Computed values

At the PBEsol ΔSCF on r2SCAN+rVV10 geometries level, a Cl atom (bonded to 3 Co of the surface; one of 3 alike) of reacted PCl3 (split into P (on Co) and 3 × Cl (on Co)) on bare Co(0001) (coverage 1.19 per nm²) (remark: not checked against measurements; other products may be lower) shows a core-level Cl 2p3/2 binding-energy shift (relative to Cl bonded to P in gaseous PCl3, after adding the adsorbate-free surface's work function) of -2.64 eV.
At the r2SCAN+rVV10 level, the band of the wag of NH2 bonded to Al (mixed with the rock of NH2 bonded to Al; the higher in wavenumber of 2 such; one mode per cell) at the reacting site after the step N-H* + HfCl4 → N-HfCl3* + HCl on AlN(10$\bar{1}$0) with NH$_{2}$ and H coadsorbed one per site on all first-layer Al and N atoms respectively (computational cell 0.9 nm² in area) (remark: noisy force constants; the product may have lower forms) shows a harmonic wavenumber of 665 cm-1.
At the optB86b-vdW on r2SCAN geometries level, Mn diffusing interstitially in W (space group Pm$\bar{3}$n, #223) (remark: not checked against measurements) shows a solution energy at the highest saddle (against bulk Mn) of 5.48 eV.
According to r2SCAN+rVV10, a 2-atom Nb cluster on Si(111), with one CH3 on each top Si atom (lowest heaped or upright form) has a shortest Nb-Nb distance within the cluster of 2.00 Å, a shortest distance to a surface H atom of 2.28 Å, a net Bader charge on the cluster of 0.23 e, a net Hirshfeld spin moment on the cluster of 2.0 μB and an adhesion energy against the free cluster frozen in this shape (positive if bound) of 0.48 eV.
At the ωB97M-V/SMD//B3LYP-D4 level, the aqueous cleavage of the Si-Si bond of Si(NH2)3-SiH3 (a cluster model of silicon-rich nitride) by F⁻ (3 further explicit waters, etchant at 1 mol/L, associative path) (remark: this method missed its lab check) shows an electronic energy of the product complex relative to the separated reactants of -138.8 kJ/mol.
According to RPBE, one adsorbed Fe atom on an Mo(211) substrate (remark: the same calculation in r2SCAN+rVV10 missed its lab check on metal adatoms) has an adsorption energy from the free atom (negative if bound) of -4.023 eV.
According to HSE06 ΔSCF on r2SCAN+rVV10 geometries, a surface Zn atom (bonded to 2 F and O, and to F of the adsorbate; 1.1 Å below the adsorbate-free surface's top heavy atom) beside reacted F2 (split into 2 × F (on Zn)) on wurtzite ZnO(10$\bar{1}$0) fluorinated to 11.9 F/nm² (adsorption density 0.75 nm⁻²) (remark: its lab check passed, but had no case like this; the surface is metastable, as it has a lower form; its calibration, in a metal, may not carry over; other products may be lower) has a core-level Zn 2p3/2 binding energy (from the vacuum level of the adsorbate-free surface, calibrated to one measured line) of 1029.28 eV.
At the ωB97M-V//ωB97X-D3(BJ) level, the homogeneous gas-phase protolytic reaction between Sn(CH$_{3}$O)$_{3}$(CH$_{3}$) and CH$_{3}$OH producing Sn(CH$_{3}$O)$_{4}$ and CH$_{4}$ shows a Eckart tunneling factor at the highest transition state (100 °C) of 5.6, a Eckart tunneling factor at the highest transition state (200 °C) of 2.6, a Eckart tunneling factor at the highest transition state (300 °C) of 1.9 and a Eckart tunneling factor at the highest transition state (400 °C) of 1.5.
At the HSE06 level, a substitutional Ga impurity at the Si site paired with a substitutional B impurity at the Si site ($\mathrm{Ga_{Si}}$–$\mathrm{B_{Si}}$) in 4H-SiC (4H polytype, charge -1, spin 1/2, on the hexagonal site of Si and the hexagonal site of Si, about C1 symmetry, nucleus: Ga with 4 C at 1.98 to 2.15 Å, part of the defect, 2.15 Å from the atom with the most spin) shows a quadrupole coupling eQVzz/h of ⁶⁹Ga of 48.5 MHz, a field-gradient asymmetry η of 0.12, a net spin on the atom (in its Voronoi cell) of 0.066 electrons, a net s spin on the atom (in its PAW sphere) of -0.005 electrons, a net p spin on the atom (in its PAW sphere) of 0.059 electrons and a net d spin on the atom (in its PAW sphere) of 0.015 electrons.
At the r2SCAN with semicore states level, an O atom (bonded to 1 In, 1 Ga and 2 Zn at 1.90 to 2.42 Å) in amorphous In-Ga-Zn oxide (In:Ga:Zn = 2:1:2) (defect-free, quenched sample 7) (remark: such values missed their lab check; a learned potential made the glass) shows a quadrupole coupling C_Q of ¹⁷O of -1.78 MHz.
At the r2SCAN+rVV10 level, the band of the Al-O stretch of OH bonded to two Al and Hf (one mode per cell) at the reacting site before the step O-H* + O-Hf(OH)3* → (O)2Hf(OH)2* + H2O (earlier: HfCl4 binds at O-H and loses Cl as HCl, then H2O replaces the grafted group's Cl with OH, releasing HCl (three times)) on surface-hydroxylated α-Al$_{2}$O$_{3}$(0001) with bridge-bonded OH at an areal density of 15.3 nm⁻² (computational cell 1.4 nm² in area) (remark: less sure, as it couples to atoms that were held) shows a share of the named motion in the band of 67 %.
According to LDA on r2SCAN+rVV10 geometries, substitutional magnesium at the Hf site in the 180° polarization domain wall lying on (100) in Pca2_1 Hf$_{0.5}$Zr$_{0.5}$O$_{2}$ (tetragonal pattern inverted, polar layers in register, layer-ordered cations alternating along c, defect in charge state -2 at (0, 0, 0) (non-polar parent cell), wall coverage 1 per 51 Å², O-crossing path for wall motion through the cation plane) (remark: not checked against measurements; the wall slides freely from some places; uncorrected for its images' field, which can attract the wall) has a highest overall climb for the wall to pass the defect (easier direction) of 0.436 eV and a highest overall climb for the wall to pass the defect (harder direction) of 0.526 eV.